First-principles data

La2NiMnO6 (Fm-3m)
functional: r2SCAN+U shifted to the HSE06 gap
optical absorption coefficient for vertical transitions at a wavelength of 589 nm: 0.00 per μm
maximum theoretical PV efficiency for a 0.5-micrometer-thick absorber (direct absorption only): 1.2 %

LaMn4P12 (Im-3)
functional: r²SCAN
closest Mn–P contact distance: 2.31 Å
closest La–P contact distance: 3.06 Å

BiGa2S4 (P4/nnc)
functional: r²SCAN
average Bader volume of Bi: 28.4 Å^3
average Bader volume of Ga: 12.2 Å^3
average Bader volume of S: 29.5 Å^3

ZrMoZn4 (F-43m)
functional: r²SCAN
average Zr Bader charge: 1.41 e
average Mo Bader charge: -0.12 e
average Zn Bader charge: -0.32 e

NbBeBi (Cmcm)
functional: r2SCAN+rVV10
formation energy: -0.17 eV atom⁻¹

Y6GeSb3Se2 (C2/m)
functional: r2SCAN+rVV10
formation energy: -1.61 eV atom⁻¹

MgAu2 (C2/m)
functional: r²SCAN
average Bader volume of Mg: 5.7 Å^3
average Bader volume of Au: 23.3 Å^3

La4CoCd (F-43m)
functional: r²SCAN
bulk modulus: 46 GPa

Sr2LaCu3O6 (P4/mmm)
functional: r²SCAN
hull distance: 34 meV atom⁻¹
cohesive energy per atom: 5.12 eV atom⁻¹
density ρ: 5.80 g cm⁻³

Li4(O2)9 (P21/c)
functional: r²SCAN
fully spin-polarised energy range at the top of the valence band: 0.54 eV
spin splitting between the conduction band edges: 5.50 eV

Mg3Ni4Al (P4/mmm)
functional: r²SCAN
real part of the relative permittivity at 633 nm: -5.4
imaginary permittivity ε″ at 633 nm: 11

Ba4NpN5 (I4)
functional: r²SCAN
calculated minimum direct band gap: 0.69 eV
calculated fundamental gap including spin–orbit effects: 0.42 eV

BaUO3 (Imma)
functional: r2SCAN+U shifted to the HSE06 gap
calculated onset–gap separation (E_onset − E_gap): 0.36 eV
photon energy at which the direct absorption coefficient reaches 10 μm⁻¹: 4.29 eV
optical absorption coefficient for vertical transitions at a wavelength of 589 nm: 0.00 per μm
maximum theoretical PV efficiency for a 0.5-micrometer-thick absorber (direct absorption only): 3.5 %

Ba3P14 (P2_1/c)
functional: r²SCAN
elastic tensor component C11: 47.6 GPa
elastic tensor component C12: 18.8 GPa
elastic tensor component C13: 16.1 GPa
elastic tensor component C22: 41.9 GPa
elastic tensor component C23: 12.8 GPa
elastic tensor component C33: 29.6 GPa

lithium europium tetraphosphate (C2/c)
functional: r²SCAN
hull distance: 0.0 meV atom⁻¹
cohesive energy per atom: 5.42 eV atom⁻¹
density ρ: 3.49 g cm⁻³

CaLaPd2Cu2 (P-3m1)
functional: r²SCAN
average interband ε₂ between 800 and 2500 nm: 25

MgHf2Ag (P4mm)
functional: r²SCAN
per-atom electron population of the occupied Hf(5d) states: 3.1
occupied Hf 5d band centre relative to E_F: -1.79 eV
per-atom electron population of the occupied Ag(4d) states: 9.8
occupied Ag 4d band centre relative to E_F: -5.46 eV

Cs2CrBr2Cl2 (Cmce)
functional: r2SCAN+U+rVV10
principal component of the electric field gradient at the cesium site: 1.14 ×10²¹ V/m²
Cs quadrupolar asymmetry parameter η_Q: 0.02
absolute value of eQV_zz/h at the cesium nucleus: 0.094 MHz
frequency of the uppermost Cs NQR line: 0.020 MHz
principal component of the electric field gradient at the chromium site: -4.13 ×10²¹ V/m²
Cr quadrupolar asymmetry parameter η_Q: 0.05

YPt3Ge (P4mm)
functional: r²SCAN
G: 53.0 GPa
modulus of elasticity: 140 GPa
negative ratio of transverse to axial strain: 0.32
density ρ: 13.3 g cm⁻³
incompressibility K: 132 GPa
A^U: 0.66

Fe4NiPd2Pt2 (C2/m)
functional: r²SCAN
principal component of the electric field gradient at the nickel site: 1.36 ×10²¹ V/m²
Ni quadrupolar asymmetry parameter η_Q: 0.42
absolute value of eQV_zz/h at the nickel nucleus: 5.33 MHz
frequency of the uppermost Ni NQR line: 2.74 MHz
principal component of the electric field gradient at the palladium site: -2.05 ×10²¹ V/m²
Pd quadrupolar asymmetry parameter η_Q: 0.57

CdRuF6 (R-3)
functional: r²SCAN
per-atom electron population of the occupied Cd(4d) states: 9.9
centre of gravity of the occupied Cd 4d states with respect to the top of the valence band: -7.47 eV
per-atom electron population of the occupied Ru(4d) states: 5.5
centre of gravity of the occupied Ru 4d states with respect to the top of the valence band: -4.07 eV
per-atom electron population of the occupied F(2p) states: 5.6
centre of gravity of the occupied F 2p states with respect to the top of the valence band: -4.92 eV

V2CrMn3 (P4/mmm)
functional: r²SCAN
elastic tensor component C11: 202 GPa
elastic tensor component C12: 35.2 GPa
elastic tensor component C13: 38.3 GPa
elastic tensor component C33: 212 GPa
elastic tensor component C44: 88.4 GPa
elastic tensor component C66: 86.5 GPa

RbIn4Br5 (I4/m)
functional: r2SCAN+rVV10
m_e*: 0.44 m_0

aluminium monoselenide (P6_3/mmc)
functional: r2SCAN + spin-orbit coupling
r2SCAN band gap with spin-orbit coupling: 1.45 eV